First-principles data

r2SCAN+rVV10 run on polar orthorhombic Hf0.5Zr0.5O2(111) thin film (space group Pca2_1) with rhodium (111) top and bottom electrodes shorted together, 6 cation planes thick, ordered alloy, fcc Rh strained to fit the film, abrupt single-domain model, polarization counted from cubic fluorite, with 1 O removed for each outermost cation at its top interface, polarized toward the top interface, at the interface that the polarization points away from (remark: not checked against measurements) finished: areal density of contacts from the film's Hf to the electrode's Rh = 15.5 per nm², shortest length of contacts from the film's Hf to the electrode's Rh = 2.94 Å, mean length of contacts from the film's Hf to the electrode's Rh = 3.38 Å